DFT results

Q: What does optB86b-vdW give for TaMoC₂ [P4/mmm, No. 123]?
A: The DOS within ~0.2 eV of E_F is 0.468 states/eV per atom, the Fermi-surface average of v_F is 6.762 10⁵ m/s, the Voigt–Reuss–Hill shear modulus is 201.8 GPa, the VRH Young's modulus is 504.7 GPa, the C11 is 601.7 GPa and the C12 is 293.7 GPa.

Task: estimate the DFT-PBEsol result for ReSTe [P6₃mc, No. 186].
Answer: DOS within ~0.2 eV of E_F 0.769 states/eV per atom

Task: estimate the DFT-PBE result for TiAl₂ [Cmmm, No. 65] (on the lattice of MoAl2).
Answer: DOS within ~0.2 eV of E_F 0.535 states/eV per atom

Task: estimate the rSCAN result for an ultrathin sheet of AgGaSeTe (on the lattice of InGaSeTe).
Answer: DOS within ~0.2 eV of E_F 0.632 states/eV per atom

Q: What does DFT (LDA) give for Pb₂Ge₂Se₃Te₃ [Cm, No. 8] (on the lattice of Pb2Si2Se3Te3)?
A: The DOS within ~0.2 eV of E_F is 0.423 states/eV per atom.

Q: What does DFT-r2SCAN give for PtSi [F-43m]?
A: The DOS within ~0.2 eV of E_F is 0.389 states/eV per atom, the Fermi-surface average of v_F is 9.948 10⁵ m/s and the energy difference ΔE with respect to the Pnma phase is 265.4 meV/atom.

Task: estimate the DFT-PBEsol result for TaNbCN [R3m, No. 160] (+2% biaxial strain in the (0001) plane, other dimensions held).
Answer: DOS within ~0.2 eV of E_F 0.301 states/eV per atom, Fermi-surface average of v_F 7.516 10⁵ m/s, E(ε) − E(0) 19.37 meV/atom and average of the two in-plane principal stresses (tension taken as positive) 13.95 GPa

Task: estimate the DFT-r2SCAN result for NbW [Cmmm] (+1.5% uniaxial strain along [010], other dimensions held).
Answer: DOS within ~0.2 eV of E_F 0.668 states/eV per atom, Fermi-surface average of v_F 7.086 10⁵ m/s, E(ε) − E(0) 3.486 meV/atom and uniaxial stress σ (positive in tension) 4.205 GPa